Computed values

We ran PET-OMat-S (machine-learned potential) on the (110) surface of TiGeSi (F222) (4.2 Å film) and found that its specific surface energy is 1.66 J/m2.
When the (100) surface of GaAl (Aem2) (4.6 Å film) is calculated with DFT (PBE), the specific surface energy is 0.68 J/m2.
When the (100) surface of IrO2 (P42/mnm) (11.4 Å film) is calculated with DFT (PBE), the specific surface energy is 1.91 J/m2.
When the (110) surface plane of Pd (Fm-3m, no. 225) (t_film = 4.2 Å) is calculated with CHGNet 0.3.0 (machine-learned potential), the specific surface energy is 1.30 J/m2. As measured, Pd (fcc, Fm-3m) has a mean surface energy of 2.1 J/m².